Computed values

We ran PBEsol on rescaled r2SCAN geometries on vacancy-trapped sulfur in cubic platinum (space group Fm-3m) (equilibrium vacancies, 1 bar H2S + 1 bar H2, compound formation excluded) (remark: not checked against measurements; run without spin, though r2SCAN would give the crystal moments) and found that its log10 of the equilibrium concentration of dissolved S in atoms per host atom at 100 °C is -17.8, its log10 of the equilibrium concentration of dissolved S in atoms per host atom at 400 °C is -10.5 and its log10 of the equilibrium concentration of dissolved S in atoms per host atom at 800 °C is -7.0. We ran r2SCAN with semicore states on an O atom (bonded to 1 In and 3 Zn at 1.96 to 2.16 Å) in amorphous oxide of In and Zn in the atomic ratio 1:3 (defect-free quenched configuration #6) (remark: such values missed their lab check; a learned potential made the glass) and found that its C_Q(¹⁷O) is 2.86 MHz. We ran r2SCAN ΔSCF on Sc on Ti's site in tetragonal SrTiO3 (space group I4/mcm) (charge -1, atom: Sr with 12 O at 2.59 to 2.95 Å, 3.4 Å from the defect) (remark: such values missed their lab check, which had only other elements) and found that its ΔBE(Sr 3d) vs. defect-free bulk is 0.04 eV, its Sr 3d initial-state CLS vs. defect-free bulk is 0.05 eV and its final-state contribution to the Sr 3d core-level shift relative to the perfect crystal is -0.01 eV. We ran r2SCAN+rVV10 on the reaction CH3* + H* → CH4(g) (recombinative desorption) at two bonded surface atoms (C-CH3 and C-H) on diamond (110) face with all other surface sites capped by H atoms (lateral cell area of 1.07 nm²) (remark: the saddle covers only part of the step) and found that its TS distance between the C and H atoms that become bonded is 1.51 Å, its d(C–C) at the TS (bond cleaved) is 3.36 Å, its transition-state interatomic distance of the C–H bond broken in the reaction is 1.26 Å and its lower bound on the size of the imaginary frequency along the reaction coordinate at the TS is 1355 cm-1.